Computed values

- CuSnP2 (space group I-42d), (110) surface, 7.9 Å film: LDA (remark: doubtful: it includes the strain energy of another functional's geometry) surface energy γ 0.9 J/m^2
- Mn2CuSn (space group Ama2), (100) surface plane, 4.3 Å film: LDA (remark: doubtful: it includes the strain energy of another functional's geometry) surface energy γ 1.4 J/m^2
- Ga2Al3Sb4As (space group R3m), (11-20) surface plane, 6.5 Å film: PET-MAD-S 1.6 (machine-learned potential) surface energy γ 0.6 J/m^2
- wurtzite InN (space group P63mc), (11-20) surface, 5.3 Å film: PET-MAD-S 1.6 (machine-learned potential) surface energy γ 1.5 J/m^2